crystal	case	method	remark	equilibrium charge state with EF = E_VBM of Al₀.₂₅Ga₀.₇₅N [e]	stable charge state at the CBM of Al₀.₂₅Ga₀.₇₅N [e]
Mg-for-Ga substitution at a Ga dangling bond with three N back-bonds near the interface of SiO₂ on polar Al₀.₂₅Ga₀.₇₅N surfaces	0.6 Å into the Al0.25Ga0.75N from interface 1, the metal face, (0001), of Al0.25Ga0.75N against SiO2	HISS	one site in one model; shallow levels aren't counted; includes a wider rearrangement of the stack; a broken-symmetry spin state; its depth differs with its charge	2	0.00